| crystal | symmetry | system | functional | calculated smallest direct gap [eV] | measured |
|---|---|---|---|---|---|
| CdBeZn2S4 | P3m1, trigonal | - | HSE06 | 2.935 | - |
| monoclinic arsenic triselenide | P21/c, monoclinic | -1% [001] uniaxial strain | DSH | 2.441 | unstrained As2Se3 (phase not stated): smallest direct gap 2.2 eV (single crystal, optical absorption and photoconduction) |
| Mg2NH | R-3m, rhombohedral | - | LDA | 1.769 | - |
| ordered BaSe0.25Te0.75 | Cmmm, orthorhombic | - | HSE06 | 2.355 | - |